cubic yttria, native O interstitial, charge -1, spin 1/2, about C1 symmetry, nucleus: Y with 7 O at 2.29 to 2.40 Å, 2.36 Å from the atom with the most spin
functional: r²SCAN on HSE06 geometries
remark: this charge is never the stable one; the isotropic part lacks core polarization
isotropic ⁸⁹Y hyperfine coupling a: 3.34 MHz
axial ⁸⁹Y hyperfine coupling b (A∥ = a + 2b): -0.34 MHz